Compound; Space group; Case; Method; Remark; Result
TiSnSe4; P3m1; As_{Se} (site 3 of 4), 1 in every 16 substituted; PBE+D3(BJ); -; computed HOMO-LUMO energy gap ΔEHL 0.000 eV
HfTiCl8; P2; vanadium-for-Ti substitution, 1 in every 4 substituted; HSE06+D3(BJ)-ATM; -; "computed HOMO-LUMO energy gap ΔEHL 2.538 eV; M_tot per cell 1 Bohr magnetons; highest spin moment of any atom 0.921 Bohr magnetons"
MoSeTe; P-6m2; V_{Mo}[0] (next to 6 Se), 24 atoms/cell; PBEsol; doubtful: the moment doesn't fit the electron count, so bands are partly filled on this k-mesh; computed HOMO-LUMO energy gap ΔEHL 0.000 eV
GaAl3As4; R3m; Cd_{Al} (site 3 of 3), 1 in every 12 substituted; LDA; -; computed HOMO-LUMO energy gap ΔEHL 0.000 eV
Ga2Al2AsSb3; Pm; -; PBEsol; -; computed HOMO-LUMO energy gap ΔEHL 0.159 eV
Ge7Si; Pmm2; V_{Ge}[0] (site 4 of 5), +3% equibiaxial strain in (100) ∥ cubic {110}, supercell size: 32 atoms; GFN1-xTB (tight binding); -; computed HOMO-LUMO energy gap ΔEHL 0.000 eV
TiSnSSe3; -; 2D sheet; r2SCAN; -; computed HOMO-LUMO energy gap ΔEHL 0.000 eV
CdHgSe2; R3m; -; r²SCAN+rVV10; -; computed HOMO-LUMO energy gap ΔEHL 0.000 eV
Ga3AlP3Sb; P3m1; Zn_{Ga} (site 1 of 3), 1 in every 12 substituted; PBE; -; computed HOMO-LUMO energy gap ΔEHL 0.000 eV
Rb2ZnNiCl6; P-3; V_{Cl}[0], 30 atoms/cell; HSE06; -; "computed HOMO-LUMO energy gap ΔEHL 0.478 eV; M_tot per cell 5 Bohr magnetons; highest spin moment of any atom 1.613 Bohr magnetons"
MnNiF4; Cmmm; V_{F}[0] (next to 1 Mn and 2 Ni), 24 atoms/cell; PBEsol; not the ground state; computed HOMO-LUMO energy gap ΔEHL 0.160 eV
WSTe; P-6m2; -; rVV10; -; computed HOMO-LUMO energy gap ΔEHL 0.000 eV
Al3BAs4; R3m; V_{Al}[0] (site 3 of 3), 32 atoms/cell; PBEsol; -; computed HOMO-LUMO energy gap ΔEHL 0.000 eV
WMoS3Se; P3m1; Fe_{Mo}, 1 in every 4 substituted; PBE+D3(BJ); -; computed HOMO-LUMO energy gap ΔEHL 0.000 eV
InS; -; Sb substituting for S in a sheet, 12.5% Sb; HSE06; doubtful: the step to a band edge, which was taken from another method's bands, may not hold here; computed HOMO-LUMO energy gap ΔEHL 0.019 eV
ZnGeN2; P3m1; Sb_{Ge}, 1 in every 9 substituted; PBE0; doubtful: the moment doesn't fit the electron count, so bands are partly filled on this k-mesh; "computed HOMO-LUMO energy gap ΔEHL 0.000 eV; M_tot per cell 0.750 Bohr magnetons; highest spin moment of any atom 0.126 Bohr magnetons"